Within LAK on r²SCAN geometries, an O atom (bonded to 1 In, 2 Ga and 1 Zn; 2.69 Å from the defect) at interstitial H (charge -1; as H on metal; nearest metals Zn at 1.6 Å, Ga at 1.8 Å, Ga at 2.7 Å, Ga at 3.4 Å and Ga at 3.4 Å) in amorphous mixed oxide of indium, gallium and zinc in the atomic proportions 1:4:1 (remark: such values missed their lab check; a learned potential made the glass; usually not the lowest form at this charge; the sign means little, as η is near 1) is found to have a ¹⁷O quadrupolar coupling constant C_Q of 4.04 MHz.